DFT results

1. Cd2HgZnSe3S (Pmm2), -1.2% biaxial strain in the (001) plane: PBEsol V/N 25.6 Å^3/atom
2. BaCu2P4 (I4/mmm): rMS-RPBEl V/N 19.2 Å^3/atom